First-principles data

At the r²SCAN level, NaAgLiSb (space group P63mc) (remark: without LO-TO splitting) shows a highest phonon wavenumber at q = 0 (without LO–TO splitting) of 328 cm^-1.
According to PBEsol, YZr2Au (space group P4mm) (remark: without LO-TO splitting) has a highest phonon wavenumber at q = 0 (without LO–TO splitting) of 189 cm^-1.
According to r²SCAN, TiNbC2 (space group R3m) (remark: without LO-TO splitting) has a highest phonon wavenumber at q = 0 (without LO–TO splitting) of 711 cm^-1.
According to r²SCAN, Au2ZnGeS3Te (space group Cm) (remark: without LO-TO splitting) has a highest phonon wavenumber at q = 0 (without LO–TO splitting) of 360 cm^-1.